[r²SCAN] intermetallic Y₂Ni₄Ga₃ [Cmce, no. 64]: V/N = 15.4 Å^3/atom
[r2SCAN+rVV10] lead tungsten selenide (Pb₃₁WSe₃₂) [Fmm2, no. 42]: V/N = 28.7 Å^3/atom